formula	space group	functional	remark	highest zone-center phonon frequency [cm-1]
BaCu2InSn	I-4m2, No. 119	PET-MAD-S 1.6 (machine-learned potential)	without LO-TO splitting	148